Compound & Symmetry & Method & Remark & Result \\
\hline
La(OH)S & P21/m & r2SCAN shifted to the HSE06 gap & - & energy at which direct absorption first reaches 1 per micrometre 4.02 eV; theoretical absorption onset relative to the band gap 0.32 eV; energy at which direct absorption first reaches 10 per micrometre 4.30 eV; α_direct at λ = 589 nm 0.00 per μm; η_max of an ideal 0.5 μm thick solar cell (direct transitions only) 0.0 % \\
Bi4CoFe3O12 & No. 1 & r2SCAN+U & - & electron band mass 13.00 mₑ \\
ScRhP & No. 11 & DFT (r2SCAN) & - & nearest-neighbour bond length d(Rh–P) 2.38 angstrom; nearest-neighbour bond length d(Sc–P) 2.68 angstrom \\
Cu8Ga3 & No. 12 & DFT (r2SCAN) & - & reflectivity for light of wavelength 450 nm 56 %; reflectivity for light of wavelength 550 nm 66 %; reflectivity for light of wavelength 633 nm 73 %; reflectivity for light of wavelength 650 nm 74 % \\
Mg2In3Sn4 & No. 12 & DFT (r2SCAN) & - & In 5s projected DOS at the Fermi level (states/eV per In atom) 0.10; In 5p projected DOS at the Fermi level (states/eV per In atom) 0.21; Sn 5s projected DOS at the Fermi level (states/eV per Sn atom) 0.057; Sn 5p projected DOS at the Fermi level (states/eV per Sn atom) 0.41 \\
Ba2InGa4Al3 & P-4m2 & DFT (r2SCAN) & - & magnitude of e²qQ/h at the In site 167 MHz; frequency of the uppermost In NQR line 27.9 MHz \\
K4RuO4 & No. 87 & hybrid DFT (HSE06) & - & theoretical energy band gap 2.21 eV \\
V5SiC2 & No. 140 & DFT (r2SCAN) & - & vanadium 3d occupation number per atom 4.0; vanadium 3d band centre (filled states only, Fermi level at zero) -2.49 eV; silicon 3p occupation number per atom 3.1; silicon 3p band centre (filled states only, Fermi level at zero) -3.85 eV; carbon 2p occupation number per atom 3.3; carbon 2p band centre (filled states only, Fermi level at zero) -4.71 eV \\
orthorhombic BaNi2P4 & - & DFT (r2SCAN) & metallic, and in good metals electrons carry most of the heat & Wiedemann–Franz estimate of κ_e at T = 300 K 33 W m-1 K-1; ratio of bulk to shear moduli (K/G) 1.95; longitudinal sound velocity 5.95 km/s; transverse acoustic velocity 3.28 km/s; average sound velocity 3.66 km/s; Θ_D 419 K; minimum lattice thermal conductivity κ_min 1.0 W m-1 K-1 \\
La4Co3Ni & No. 25 & DFT (r2SCAN) & - & bulk resistivity times mean free path along the axis where the product is largest 72.0 ×10⁻¹⁶ Ω m² \\
Y3AgZn3 & No. 12 & DFT (r2SCAN) & - & plasma frequency ω_p 2.99 eV; root mean square (RMS) electron velocity on the Fermi surface 3.07 ×10⁵ m/s; ρ·λ 18.8 ×10⁻¹⁶ Ω m²; lowest Drude plasma frequency 1.94 eV; maximum Drude plasma frequency 4.15 eV; ρλ product along the best axis 10.2 ×10⁻¹⁶ Ω m² \\
KSbSeS & No. 2 & r2SCAN+rVV10 & - & ratio of bulk to shear moduli (K/G) 2.28; longitudinal sound velocity 2.92 km/s; transverse acoustic velocity 1.54 km/s; average sound velocity 1.72 km/s; Θ_D 164 K; minimum lattice thermal conductivity κ_min 0.34 W m-1 K-1 \\
KCuIrBr6 & No. 5 & r2SCAN+rVV10 & - & theoretical energy band gap 0.24 eV \\
AlSBr & No. 12 & r2SCAN+rVV10 & - & nearest-neighbour bond length d(Al–Br) 2.25 angstrom; nearest-neighbour bond length d(Al–S) 2.29 angstrom \\
ScZrIrAg & No. 216 & DFT (r2SCAN) & - & Sc 3d projected DOS at the Fermi level (states/eV per Sc atom) 0.59; Zr 4d projected DOS at the Fermi level (states/eV per Zr atom) 1.24; Ir 5d projected DOS at the Fermi level (states/eV per Ir atom) 0.49; Ag 4d projected DOS at the Fermi level (states/eV per Ag atom) 0.11 \\
Y3Ga2Al & No. 62 & DFT (r2SCAN) & - & D(E_F) 0.55 per eV per atom \\